DFT results

crystal & theory & final-state energy relative to the initial state of the hop [eV] & migration barrier height ΔE$_{m}$ [eV] \\
\hline
P hopping along Si¹⁺-O-Si²⁺ at a rough Si(001)/SiO2 interface (across 19: Si-O-Si 146°) at +6.0% strain & PET-MAD (a learned potential) & 0.782 & 0.926 \\
S migration path Sn(on Si1+)-Te(on O)-Ge(on Si4+) (SiO$_{2}$/Si(111) interface, model C, across #30, Si-O-Si 144 deg) & r2SCAN (VASP, relaxed, test path: True) & 0.0489 & 0.795 \\
germanium diffusion via Si¹⁺–Si¹⁺–O in model D of the Si(110)/SiO$_{2}$ interface (entry 20, d(Si–Si) = 2.33 Å, ∠Si–O–Si = 130°) at an applied strain of +3.0% & r2SCAN (CP2K, on a learned potential's structure, spin orbit: False) & -0.038 & 0.221 \\
Pd hopping along Si³⁺-Si³⁺-O at a Si(001)/SiO2 interface, model B (entry 1: Si-Si 2.26 Å, Si-O-Si 123°) & PET-MAD (a learned potential) & 2.17 & 2.24 \\
S migration along Si²⁺-O-Si⁴⁺ at the Si(001)/SiO$_{2}$ interface under +5.0% strain (model B, across site 21, Si-O-Si angle 150°) & PET-MAD (a learned potential) & 0.290 & 1.04 \\
Se jump along the O-Si⁴⁺-O unit at site 21, with Si-O-Si bond angles of 150° and 141°, in SiO$_{2}$/Si(001) interface model B at an applied strain of +6.0% & PET-MAD (a learned potential) & -0.836 & 0.989 \\
O hopping along O-Si⁴⁺-CH2(for O) in amorphous SiO2, model D (around 18: Si-O-Si 116° and 148°) & PET-MAD (a learned potential) & -2.59 & 2.20 \\
Si²⁺–O–Si³⁺ diffusion path of As across interfacial bridge #30 (171° angle at O) in Si(001)/SiO$_{2}$ with interface roughness and +6.0% applied strain & r2SCAN (CP2K, on a learned potential's structure) & -0.0592 & 1.44 \\